Within HSE06, Au$_4$AgSn$_3$ (space group #25) (uniaxial ε_[001] = +2%, ε$_⊥$ = 0) is found to have a N(E) within ~0.2 eV of E$_F$ of 0.342 states/eV per atom, an energy difference ΔE with respect to the unstrained lattice of 2.901 meV atom⁻¹ and a uniaxial normal stress (compression negative) of 1.953 GPa.
Within optB86b-vdW, Ta2Cu (space group P21/m) is found to have a N(E) within ~0.2 eV of E$_F$ of 0.950 states/eV per atom.
Within HSE06, TaMo$_5$ (space group #65) (under 5 GPa pressure) is found to have a N(E) within ~0.2 eV of E$_F$ of 0.413 states/eV per atom.
Within PBEsol, AuPdIn$_2$ (space group #6) (remark: doubtful: it relaxed to a cell whose proportions differ from the given one's by over 8%) is found to have a N(E) within ~0.2 eV of E$_F$ of 0.415 states/eV per atom, a Fermi-surface average of v$_F$ of 7.634 10⁵ m/s, a VRH shear modulus G of 23.67 GPa, a Hill-averaged Young's modulus of 65.89 GPa, a direction-averaged ω$_p$ of 7.047 eV and a mean ρ$_0$ × λ over crystal directions of 10.09 10⁻¹⁶ Ω m².
Ag$_3$BiTe$_4$ (space group #12) was studied in HSE06, where its N(E) within ~0.2 eV of E$_F$ equals 0.281 states/eV per atom.
NbNi3 (space group Pmmn) (-1.6% biaxial strain in the (010) plane) was studied in PBEsol, where its N(E) within ~0.2 eV of E$_F$ equals 0.660 states/eV per atom, its energy difference ΔE with respect to the unstrained lattice equals 8.364 meV atom⁻¹ and its average in-plane normal stress (+ tensile, − compressive) equals -7.109 GPa.
W$_3$Mo (space group #129) (lattice fixed to that of Ta$_3$Mo) was studied in PBEsol (remark: doubtful), where its N(E) within ~0.2 eV of E$_F$ equals 0.489 states/eV per atom.
Within OFR2, ScAsS2 (space group C2/c) is found to have a N(E) within ~0.2 eV of E$_F$ of 0.215 states/eV per atom.
Within PBEsol, NaCl-type indium monotelluride is found to have a N(E) within ~0.2 eV of E$_F$ of 0.461 states/eV per atom and a Fermi-surface average of v$_F$ of 10.10 10⁵ m/s.
Ti$_6$AgTe$_2$ (space group #189) was studied in SCAN (remark: doubtful: the average over energy may be far from the value at the Fermi level itself, and can even change the other way), where its N(E) within ~0.2 eV of E$_F$ equals 0.643 states/eV per atom.
Within rVV10, InSbSe$_4$ (space group #12) is found to have a N(E) within ~0.2 eV of E$_F$ of 0.385 states/eV per atom.
HfAl$_2$Mn$_3$ (space group #123) (applied [100]–[001] shear of +1.8%) was studied in LDA, where its N(E) within ~0.2 eV of E$_F$ equals 1.296 states/eV per atom, its degree of spin polarisation around E$_F$ equals -49.17 % and its largest local spin magnetic moment μ$_{spin}$ equals 2.127 Bohr magnetons.
Fe$_2$Co$_2$PtNi (space group #123) was studied in HSE06, where its N(E) within ~0.2 eV of E$_F$ equals 0.284 states/eV per atom, its degree of spin polarisation around E$_F$ equals -22.28 %, its VRH shear modulus G equals 90.09 GPa, its Hill-averaged Young's modulus equals 231.5 GPa, its elastic modulus C$_{11}$ equals 252.3 GPa and its elastic modulus C$_{12}$ equals 129.2 GPa.
Within LDA, FePt$_2$Ni (space group #123) (-0.75% strain applied along the [001] axis) is found to have a N(E) within ~0.2 eV of E$_F$ of 1.034 states/eV per atom, a Fermi-surface average of v$_F$ of 2.865 10⁵ m/s, a degree of spin polarisation around E$_F$ of -55.40 % and a largest local spin magnetic moment μ$_{spin}$ of 3.059 Bohr magnetons.
Within HSE06, VAu (space group #129) is found to have a N(E) within ~0.2 eV of E$_F$ of 0.502 states/eV per atom, a degree of spin polarisation around E$_F$ of 15.45 % and a largest local spin magnetic moment μ$_{spin}$ of 1.107 Bohr magnetons.
Hf$_2$RuCu (space group #225) was studied in PBEsol, where its N(E) within ~0.2 eV of E$_F$ equals 0.731 states/eV per atom and its Fermi-surface average of v$_F$ equals 3.820 10⁵ m/s.